Computed values

## Cu2ZnSi2 [C2/m]
DFT (r2SCAN) results
⟨d⟩ from the Cu site to its 9 NNs: 2.512 angstrom